Calculated properties

r2SCAN run on PaAl3 (Pm-3m) finished: E_form = -0.25 eV atom⁻¹
r²SCAN+rVV10 run on MgSn2Sb2 (Cmc21) finished: E_form = -0.03 eV atom⁻¹
r2SCAN run on CuSi2N3 (Cmc21) finished: E_form = -0.86 eV atom⁻¹
r2SCAN run on Cs2AcF5 (Pnma) finished: E_form = -3.72 eV atom⁻¹
r²SCAN+rVV10 run on CsSn3Se6 (P-31m) finished: E_form = -0.64 eV atom⁻¹
r2SCAN run on Zr11N16 (P-4) finished: E_form = -1.57 eV atom⁻¹
r2SCAN run on TiCu5In2 (P4/mmm) finished: E_form = -0.04 eV atom⁻¹
r2SCAN run on Rb2Zr21O6N18 (P-62m) finished: E_form = -2.19 eV atom⁻¹